Calculated properties

Crystal	Functional	Remark	Shortest adatom–Co bond length at the saddle point of the hop with the lowest activation energy [angstrom]	zTS − z_top(clean) for the lowest-barrier hop [angstrom]	Bader charge at the saddle point of the lowest-barrier hop [e]	Magnitude of the Hirshfeld atomic spin population N↑ − N↓ of the adatom at the easiest hop's saddle point [μ_B]
isolated Cu adatom on Co(0001) whose top layer contains Ga at a fraction of 1/4	RPBE	the added element's arrangement is assumed	2.31	1.66	0.01	0.02